crystal & symmetry & system & functional & remark & substitution energy [eV] \\
\hline
Ga₄N₃As & Cm, No. 8 & magnesium substitutional on gallium (Mg_Ga) (next to 3 N), 1 of 16 replaced & OFR2 & doubtful: it includes the strain energy of another functional's geometry & -0.56 \\
NiRh₃Ca₂ & R-3m, No. 166 & cobalt substitutional on nickel (Co_Ni), 1 of 4 replaced & HSE06 & doubtful: it includes the strain energy of another functional's geometry & -0.88 \\
AgZnPS4 & I-4 & Ge substituting for P, 1 in 5 & HSE06 & doubtful: it includes the strain energy of another functional's geometry & 1.25 \\
scheelite-type SrMoO4 & I41/a & Rh substituting for Sr, 1 in 4 & HSE06 & - & 7.81 \\
Os₂USi₂ & Fmmm, No. 69 & bismuth substitutional on silicon (Bi_Si), 1 of 16 replaced & r²SCAN & - & 3.70 \\
AuCuInSn3 & P3m1 & Bi substituting for Sn (site 4 of 6), 1 in 18 & r²SCAN+SOC & doubtful: it includes the strain energy of another functional's geometry & 0.26 \\
Sn₂V₅Ti & P-4m2, No. 115 & germanium substitutional on tin (Ge_Sn), 1 of 8 replaced & SG4 & - & -0.91 \\
1T-zirconium(IV) telluride & - & rhenium substitutional on zirconium (Re_Zr), 1 of 9 replaced & HSE06 & doubtful: it includes the strain energy of another functional's geometry & 4.12 \\
InGaSb2 & Pmc21 & Pb substituting for In, 1 in 8 & r²SCAN & doubtful & 0.99 \\
BaPd4BiP2 & P4/mmm & Sb substituting for Bi, 1 in 4 & r²SCAN & - & -0.44 \\
Mo₂Nb₂S₅Se₃ & P1, No. 1 & phosphorus substitutional on selenium (P_Se) (site 1 of 3), 1 of 6 replaced & PET-OMat-S (machine-learned potential) & doubtful: it includes the strain energy of another functional's geometry & 1.45 \\
alpha-dimagnesium tricarbide & - & bromine substitutional on magnesium (Br_Mg), 1 of 16 replaced & HSE06 & doubtful: it includes the strain energy of another functional's geometry & 4.24 \\